Ba2Cl2OS (C2, No. 5) by rev-vdW-DF2 (remark: doubtful) -> directional harmonic mean hole mass ⟨1/mh*⟩⁻¹ 2.652 m0
sodium thioarsenate (Pmn2_1, No. 31) by DFT (r2SCAN) (remark: doubtful) -> conduction-band effective mass 0.75 m0
ReNi4 (I4/m) by rMS-RPBEl -> average DOS within approximately ±0.2 eV of the Fermi level 0.644 states/eV per atom
LaNbO6PbZn (R3, No. 146) by WC (remark: doubtful) -> directional harmonic mean hole mass ⟨1/mh*⟩⁻¹ 2.093 m0
CoNiY2 (P4/mmm, No. 123) by RPA@PBEsol (remark: doubtful: it includes the strain energy of another functional's geometry) -> ΔHf -0.25 eV atom⁻¹
CMn2Si2Zr2 (I4/mmm, No. 139) by DFT (LDA) -> volume 13.3 Å³ per atom
VSn2PtS8 (P-3m1), spins ferromagnetic by TM -> total magnetic moment per atom 0.08 Bohr magnetons per atom
K2N2Ti (P-3m1, No. 164), (0001)-plane biaxial strain: +2.4% by hybrid DFT (HSE06) -> average DOS within approximately ±0.2 eV of the Fermi level 0.375 states/eV per atom, ΔE vs. the undeformed cell 12.40 meV per atom, average in-plane stress (σxx + σyy)/2 (tensile > 0) 4.263 GPa
FeNiPt6 (I4/mmm) by rSCAN -> average DOS within approximately ±0.2 eV of the Fermi level 0.621 states/eV per atom, spin polarisation of the electronic states near the Fermi level -27.59 %, largest local spin magnetic moment μ_spin 3.422 μB
Hg2U (P6/mmm, No. 191) by PBEsol+SOC -> total magnetic moment per atom 0.97 Bohr magnetons per atom
MgPd4Sb3Sr2 (P-4m2, No. 115), (100)-plane biaxial strain: +3.6% by DFT-PBEsol -> computed energy gap 0.00 eV
molybdenum oxydibromide (C2/m, No. 12), at 4 GPa by r²SCAN+rVV10 -> average DOS within approximately ±0.2 eV of the Fermi level 0.360 states/eV per atom
CdCs4Sn2Zn (C2/m, No. 12) by MACE-MPA-0 (machine-learned potential) (remark: doubtful: it relaxed to a cell whose proportions differ from the given one's by over 8%) -> lowest optical-branch frequency at the BZ center (negative for an imaginary mode) 33.35 cm-1
In4La3Y (P4/mmm, No. 123) by DFT-PBEsol -> computed energy gap 0.00 eV
Ru7Ti2 (Fmmm, No. 69) by DFT (r2SCAN) -> lattice parameter along the a axis 4.649 Å, lattice parameter b 9.037 Å, lattice constant c 12.47 Å, D_calc 10.19 g/cc, avg. NN distance rNN 2.503 Å, shortest Ti–neighbor distance in the first coordination shell 2.726 Å
Hf5MoCo4 (P4/mmm) by PBEsol+SOC -> average DOS within approximately ±0.2 eV of the Fermi level 0.909 states/eV per atom, largest local spin magnetic moment μ_spin 0.820 μB, maximum absolute m_orb over all atomic sites 0.058 μB
BaRb2Se4Si (I-42m, No. 121) by DFT-PBEsol (remark: doubtful) -> directional harmonic mean hole mass ⟨1/mh*⟩⁻¹ 1.317 m0
Au3Ca2In2Pd (P3m1, No. 156), at 4 GPa by DFT (r2SCAN) -> average DOS within approximately ±0.2 eV of the Fermi level 0.447 states/eV per atom
KCdCrBr6 (P312) by CAM-B3LYP -> total magnetic moment per atom 0.33 Bohr magnetons per atom
Bi3Ca7O2 (I4/mmm, No. 139), (001)-plane biaxial strain: +1.6% by DFT (r2SCAN) -> lattice parameter along the a axis 4.806 Å, lattice constant c 26.37 Å, D_calc 5.122 g/cc, avg. NN distance rNN 2.689 Å, shortest Bi–neighbor distance in the first coordination shell 3.232 Å, longest Bi–X distance (X = first-shell neighbor) 3.447 Å
CoRuSc4 (I422, No. 97), at 8 GPa by MS-B86bl -> average DOS within approximately ±0.2 eV of the Fermi level 0.931 states/eV per atom
Ba2MoO6V (Fm-3m, No. 225), at 10 GPa by DFT-PBEsol -> average DOS within approximately ±0.2 eV of the Fermi level 0.332 states/eV per atom
Cs2S3Si (C2/m, No. 12), uniaxial strain ∥ [100]: +3%, transverse dimensions constant by hybrid DFT (HSE06) -> computed energy gap 4.04 eV
pyrolusite (manganese dioxide), (001)-plane biaxial strain: +0.75% by hybrid DFT (HSE06) -> computed energy gap 1.72 eV [lab value: unstrained MnO2 (pyrolusite, P42/mnm): band gap 0.25 eV]
dinickel germanide (P-62m, No. 189) by hybrid DFT (HSE06) (remark: doubtful: it relaxed to a cell whose proportions differ from the given one's by over 8%) -> average DOS within approximately ±0.2 eV of the Fermi level 0.197 states/eV per atom
C10H12N2 (Cc, No. 9) by r²SCAN0 -> computed energy gap 4.80 eV
CTa2Zn (R-3m, No. 166), using the Mo2ZnC cell parameters by DFT (r2SCAN) -> K0 262 GPa
MoS3Sr (Pm-3m, No. 221), at 6 GPa by DFT (LDA) -> average DOS within approximately ±0.2 eV of the Fermi level 0.456 states/eV per atom
CaCu2Sn2Y (P-3m1, No. 164) by PET-MAD-S 1.6 (machine-learned potential) -> ΔHf -0.56 eV atom⁻¹
Sc3Hf2TaPt6 (Cmmm) by SevenNet-l3i5 (machine-learned potential) (remark: without LO-TO splitting) -> ω_max(Γ) 238 cm-1
TiRuPtCu (Pmmm), at 6 GPa by DFT-PBEsol -> average DOS within approximately ±0.2 eV of the Fermi level 0.918 states/eV per atom, average electron speed at the Fermi level 2.667 10⁵ m/s
Au5Hf3 (P4/mmm, No. 123) by DFT (r2SCAN) -> R at 589 nm 46.89 %, optical constant n at 589 nm 3.366, imaginary refractive index (589 nm) 2.507, optical constant n at 193 nm 1.827, imaginary refractive index (193 nm) 2.535